| compound | symmetry | theory | remark | result |
|---|---|---|---|---|
| K2MnF4 | I4/mmm | r²SCAN+U | - | bulk over shear modulus 2.23; longitudinal sound speed 5.08 km/s; transverse sound speed 2.69 km/s; mean sound speed 3.01 km/s; Debye temperature 352 K; minimum lattice thermal conductivity 0.90 W/(m K) |
| SmNiAs | P-6m2 | r²SCAN | metallic, and in good metals electrons carry most of the heat | bulk over shear modulus 2.04; longitudinal sound speed 4.77 km/s; transverse sound speed 2.60 km/s; mean sound speed 2.90 km/s; Debye temperature 323 K; minimum lattice thermal conductivity 0.78 W/(m K) |
| C5H7N3O2 | P-1 | r²SCAN+rVV10 | - | distance to the next valence band 0.19 eV |
| Bi2La6AsSe3 | C2/m | r²SCAN+rVV10 | - | plasma frequency 2.89 eV; rms Fermi velocity 4.90 ×10⁵ m/s; resistivity times mean free path 30.4 ×10⁻¹⁶ Ω m²; lowest plasma frequency 2.53 eV; highest plasma frequency 3.27 eV; resistivity times mean free path along best axis 24.8 ×10⁻¹⁶ Ω m² |
| InPd3Mn2 | Cmmm | r²SCAN | - | quadrupole coupling size (In) 17.4 MHz; highest NQR line (In) 2.86 MHz |
| ZnAu4La5 | P4/mmm | r²SCAN | metallic, and in good metals electrons carry most of the heat | bulk over shear modulus 3.06; longitudinal sound speed 3.13 km/s; transverse sound speed 1.50 km/s; mean sound speed 1.68 km/s; Debye temperature 167 K; minimum lattice thermal conductivity 0.38 W/(m K) |
| GaZn7 | I4/mmm | r²SCAN | - | resistivity times mean free path along worst axis 6.53 ×10⁻¹⁶ Ω m² |
| Al2NbSc | P4/mmm | r²SCAN | - | nearest neighbours (Nb–Al) 2.92 Å; nearest neighbours (Sc–Al) 2.92 Å |